Calculated properties

amorphous SiO₂ film surface with an areal OH density of 4.1/nm², tricarbonyl(trimethylenemethane)ruthenium adsorbed on a full inhibitor layer of butyl(dimethylamino)dimethylsilane (bound by SiMe2(nBu)(NMe2) + H* → SiC6H15* + C2H7N; 2.1 per nm²), less one molecule per cell,, 1.45 nm² supercell, gas pressure 10 Pa; transition-state theory on rev-vdW-DF2//r²SCAN+rVV10 (remark: not checked against measurements; one patch of a glass that a learned potential made; the slab has a lower form; with estimated vibrations); log10 θeq of the intact molecule at 250 °C, neglecting reactions -9.0